AlB$_2$P$_3$ (P3m1) | HSEsol | calculated energy gap 0.74 eV
Al$_2$ZrN$_2$ (R$\bar{3}$m), on the lattice of Sc2ZrN2 | r²SCAN+D3(BJ) (remark: without LO-TO splitting) | highest Γ-point phonon frequency 433 1/cm
AgZn$_2$InO$_4$ (I$\bar{4}$2m), -1% uniaxial strain along [110] | r²SCAN+D4+SOC | strain energy 0.310 meV/atom | axial stress under uniaxial loading (tensile positive) -0.730 GPa
Cs2TeBr6 (I4/mmm) | DFT (PBEsol) (remark: without LO-TO splitting) | highest Γ-point phonon frequency 193 1/cm
cubic Na$_3$Sb, +1% uniaxial strain along [001], other dimensions held | HSE06 hybrid DFT | calculated lowest direct band-gap energy E$_{dir}$ 1.045 eV | strain energy -0.218 meV/atom | axial stress under uniaxial loading (tensile positive) 0.275 GPa [experimental value: Na3Sb (hexagonal, P63/mmc): band gap 1.1 eV (n-type photocathode)]
ordered AgGaSe$_{0.5}$S$_{0.5}$Te (C2), -0.5% biaxial strain in the (001) plane | DFT (PBEsol) (remark: without LO-TO splitting) | highest Γ-point phonon frequency 316 1/cm
Ta2O5 (Cmmm) | r²SCAN+D3(BJ) | lowest optical phonon frequency at Γ (imaginary shown as negative) -30.89 1/cm | average electronic part of the relative permittivity 4.878 | orientationally averaged refractive index in the long-wavelength limit 2.209 [experimental value: Ta2O5 (phase not stated): electronic permittivity 4.84 (from refractive index squared), refractive index 2.28 (at 400 nm)]
HfGeO$_4$ (I4$_1$/amd) | DFT (PBEsol) | single-crystal elastic constant C13 143.9 GPa | single-crystal elastic constant C33 463.9 GPa | single-crystal elastic constant C44 92.22 GPa | Poisson's ratio ν$_H$ in the Hill approximation 0.315 | v$_L$ (polycrystal) 6.686 km s⁻¹ | v$_t$ (polycrystal) 3.475 km s⁻¹
ordered Zr$_{0.25}$Ti$_{0.75}$AuAl (C2/m) | r2SCAN meta-GGA | Ti–neighbour distance averaged over the 14 closest atoms 2.942 Å | Zr–neighbour distance averaged over the 14 closest atoms 2.999 Å
ZrSe$_3$ (P2$_1$/m), -1.5% biaxial strain in the (001) plane | DFT-LDA | average DOS within approximately ±0.2 eV of the Fermi level 0.087 states/eV per atom
In4GaP4Sb (Imm2), at 1.5 GPa | DFT (PBEsol) | atomic volume 25.3 Å3/atom
RbTlSe (R3m) | MACE-MPA-0 (machine-learned potential) | lowest optical phonon frequency at Γ (imaginary shown as negative) 59.62 1/cm